Compound; Symmetry; Case; Method; Result
K2Li3GaO4; P21/c; +1.6% biaxial strain in the (001) plane; HSE06@PBE; theoretical band gap 4.97 eV
IrSn₄; Ccce; -; GGA-PBE; density of states within about 0.2 eV of the Fermi level 0.399 states/eV per atom